{"formula": "WO3", "sg": "P21/c", "case": "Cd on W's site", "xc": "DD-RSH-CAM", "(4-/0) CTL above the VBM [eV]": 2.28, "(4-/0) CTL below the CBM [eV]": 1.58}